First-principles data

compound, space group, case, functional, remark, result
SrGa4, I4/mmm, -, r2SCAN, -, net moment 0.00 μB per atom
Rb2UO2Cl4, C2/m, -, r2SCAN, -, energy of formation -2.52 eV per atom
LaGeB, I4_1md, -, PBEsol, -, volume 17.9 Å³ per atom
TiGeTe, P4/nmm, -, PBEsol, -, energy of formation -0.64 eV per atom
LiBiPt2O4, P4/nmm, temperature: 300, Boltzmann equation in r²SCAN, -, mean lattice thermal conductivity in r2SCAN at 300 K 12.2 W/(m K)
ScRh3B2, P-62m, -, r2SCAN, -, volume 12.5 Å³ per atom
NaLi2TaS4, I-42m, -, r2SCAN, -, shear modulus 9.4 GPa; Young's modulus 25.4 GPa
HfTe3, P2_1/m, "wavelength: 633, thickness: 10", r2SCAN, -, chroma C* 8; share of sunlight that a flat surface absorbs 58 %; share of daylight that a film 10 nm thick passes 51 %; width of the hyperbolic range of photon energy 0.38 eV
Mg3TeO6, R-3, -, r2SCAN, -, density-of-states mass of the electrons 0.45 mₑ; electron mass in the lightest direction 0.44 mₑ; electron mass in the heaviest direction 0.49 mₑ; electrons' distance to the next band at their edge 1.63 eV; density-of-states mass of the holes 12.79 mₑ; hole mass in the lightest direction 6.44 mₑ
CaY2Te3, Immm, -, r²SCAN+rVV10, -, density 5.62 g/cm³; energy above competing phases 36 meV/atom; cohesive energy 4.73 eV/atom; states at Fermi level 0.43 per eV per atom
Na2PdSn3, P4/mmm, -, r²SCAN+rVV10, -, theoretical band gap 0.00 eV
TlSmO2, R-3m, -, r²SCAN+rVV10, 4f levels left out, theoretical least direct gap 2.03 eV